Calculated properties

Experimentally, Cu (Fm-3m) has a plasma energy of 8.7 eV (Drude fit with constant interband permittivity). Calculations on Cu with AM05 yield a density of electronic states g(E) within roughly 0.2 eV on either side of the Fermi level of 0.295 states/eV per atom, a mean Fermi speed of 10.99 10⁵ m/s, an isotropically averaged Drude plasma energy of 9.129 eV and a ⟨ρλ⟩ (orientational average) of 6.527 10⁻¹⁶ Ω m².
With MACE-MPA-0+D3(BJ) (machine-learned potential), we obtain for tetragonal aluminum niobium oxide (AlNbO₄) in I4̄m2, tetragonal a modulus of rigidity (Hill average) of 59.18 GPa, a Young's modulus E in the Hill approximation of 159.0 GPa, a C11 of 314.6 GPa, a C12 of 139.8 GPa, a C13 of 127.3 GPa and a C33 of 179.8 GPa.